Calculated properties

organosilicate glass (SiCOH) with CH3/Si = 1 (Si22C22O33H66 model), reaction Si-O + CH3OH → Si-OCH3 + H-O of one molecule with one Si-O bond, at one 1.63 Å bond picked as typical, with the attacked Si bonded to 3 O and 1 C, and the leaving O to 2 Si at an angle of 148° to the bond / r2SCAN+rVV10 (remark: the glass is a bond-switching model) / calculated band gap at Γ of the host cell before the molecule is added: 5.89 eV / calculated zone-center band gap of the supercell with the intact molecule next to the reaction site: 5.37 eV / calculated gamma-point energy gap of the simulation cell at the TS geometry: 5.51 eV / calculated E_g(Γ) of the product cell: 5.92 eV
non-crystalline HfSiO4, reaction Hf-O + CH3OH → Hf-OCH3 + H-O of one molecule with one Hf-O bond, at one 2 Å bond picked for a low transition state, with the attacked Hf bonded to 6 O, and the leaving O to 1 Si and 1 Hf at an angle of 164° to the bond / PBE0-D3(BJ) on r2SCAN+rVV10 geometries (remark: a learned potential made the glass) / calculated band gap at Γ of the host cell before the molecule is added: 6.72 eV / calculated zone-center band gap of the supercell with the intact molecule next to the reaction site: 6.79 eV / calculated gamma-point energy gap of the simulation cell at the TS geometry: 6.83 eV / calculated E_g(Γ) of the product cell: 6.80 eV
non-crystalline La2O3, reaction La-O + H2 → La-H + H-O of one molecule with one La-O bond, at one 2.44 Å bond picked for a low transition state, with the attacked La bonded to 6 O, and the leaving O to 4 La at angles of 90°, 119° and 137° to the bond / PBE0-D3(BJ) on r2SCAN+rVV10 geometries (remark: a learned potential made the glass) / calculated band gap at Γ of the host cell before the molecule is added: 5.41 eV / calculated zone-center band gap of the supercell with the intact molecule next to the reaction site: 5.52 eV
non-crystalline GeSe2, reaction Se-Se + H2 → Se-H + H-Se of one molecule with one Se-Se bond, at one 2.31 Å bond picked for a low transition state and for a low product, with the attacked Se bonded to 1 Se and 1 Ge, and the leaving Se to 1 Se and 1 Ge at an angle of 100° to the bond / PBE0-D3(BJ) on r2SCAN+rVV10 geometries (remark: a learned potential made the glass) / calculated band gap at Γ of the host cell before the molecule is added: 2.25 eV / calculated zone-center band gap of the supercell with the intact molecule next to the reaction site: 2.24 eV / calculated E_g(Γ) of the product cell: 2.27 eV
non-crystalline GeSe, reaction Ge-Ge + H2S → Ge-SH + H-Ge of one molecule with one Ge-Ge bond, at one 2.6 Å bond picked for a low transition state, with the attacked Ge bonded to 2 Se and 1 Ge, and the leaving Ge to 2 Se and 2 Ge at angles of 103°, 110° and 127° to the bond / r2SCAN+rVV10 (remark: a learned potential made the glass) / calculated band gap at Γ of the host cell before the molecule is added: 0.90 eV / calculated zone-center band gap of the supercell with the intact molecule next to the reaction site: 0.76 eV / calculated gamma-point energy gap of the simulation cell at the TS geometry: 0.84 eV / calculated E_g(Γ) of the product cell: 0.84 eV
non-crystalline Zn2SiO4, reaction Zn-O + CH3OH → Zn-OCH3 + H-O of one molecule with one Zn-O bond, at one 2.11 Å bond picked as typical, with the attacked Zn bonded to 4 O, and the leaving O to 1 Si and 3 Zn at angles of 83°, 85° and 125° to the bond / PBE0-D3(BJ) on r2SCAN+rVV10 geometries (remark: a learned potential made the glass) / calculated band gap at Γ of the host cell before the molecule is added: 4.85 eV / calculated zone-center band gap of the supercell with the intact molecule next to the reaction site: 5.08 eV / calculated E_g(Γ) of the product cell: 4.83 eV
non-crystalline GeS2, reaction S-S + NH3 → S-NH2 + H-S of one molecule with one S-S bond, at one 2.02 Å bond picked as typical, with the attacked S bonded to 1 S and 1 Ge, and the leaving S to 1 S and 1 Ge at an angle of 105° to the bond / PBE0-D3(BJ) on r2SCAN+rVV10 geometries (remark: a learned potential made the glass; the highest of 2 saddles) / calculated gamma-point energy gap of the simulation cell at the TS geometry: 2.87 eV
borophosphosilicate glass (Si28B6P4O75, B:P:Si = 3:2:14), reaction Si-O + CH3OH → Si-OCH3 + H-O of one molecule with one Si-O bond, at one 1.66 Å bond picked for a low transition state, with the attacked Si bonded to 4 O, and the leaving O to 1 P and 1 Si at an angle of 123° to the bond / PBE0-D3(BJ) on r2SCAN+rVV10 geometries (remark: the glass is a bond-switching model) / calculated band gap at Γ of the host cell before the molecule is added: 7.81 eV / calculated zone-center band gap of the supercell with the intact molecule next to the reaction site: 6.58 eV / calculated E_g(Γ) of the product cell: 7.65 eV
Si-rich hydrogenated amorphous silicon nitride (a-SiN:H, 13 at.% H, Si52N56H16 supercell), reaction Si-N + HCl → Si-Cl + H-N of one molecule with one Si-N bond, at one 1.76 Å bond picked for a low transition state, with the attacked Si bonded to 3 N and 1 Si, and the leaving N to 3 Si at angles of 106° and 117° to the bond / PBE0-D3(BJ) on r2SCAN+rVV10 geometries (remark: the glass is a bond-switching model) / calculated band gap at Γ of the host cell before the molecule is added: 3.99 eV / calculated zone-center band gap of the supercell with the intact molecule next to the reaction site: 3.96 eV
non-crystalline CaMgSi2O6, reaction Ca-O + HF → Ca-F + H-O of one molecule with one Ca-O bond, at one 2.26 Å bond picked as typical, with the attacked Ca bonded to 6 O, and the leaving O to 1 Si and 3 Ca at angles of 90°, 117° and 127° to the bond / r2SCAN+rVV10 (remark: a learned potential made the glass; the molecule falls apart with no barrier; the attacked bond doesn't fully break) / calculated E_g(Γ) of the product cell: 4.57 eV